First-principles data

| Crystal | Symmetry | Method | Remark | B/G ratio | Longitudinal sound velocity v<sub>L</sub> [km/s] | v<sub>t</sub> [km/s] | Average sound speed v<sub>avg</sub> [km/s] | θ<sub>Debye</sub> [K] | Amorphous limit of the lattice thermal conductivity [W/(m K)] |
|---|---|---|---|---|---|---|---|---|---|
| Ga<sub>8</sub>IrY<sub>2</sub> | P4/mmm | r2SCAN | metallic, and in good metals electrons carry most of the heat | 1.84 | 4.48 | 2.51 | 2.80 | 315 | 0.76 |
| ScKFr<sub>2</sub>F<sub>6</sub> | Fm-3m | r2SCAN | - | 2.02 | 3.39 | 1.85 | 2.06 | 227 | 0.54 |
| GaInSe<sub>3</sub> | P6<sub>1</sub> | r2SCAN+rVV10 | - | 1.85 | 3.30 | 1.85 | 2.06 | 205 | 0.44 |
| Co<sub>2</sub>Y<sub>2</sub>La | C2/c | r2SCAN | metallic, and in good metals electrons carry most of the heat | 2.52 | 3.21 | 1.63 | 1.83 | 189 | 0.44 |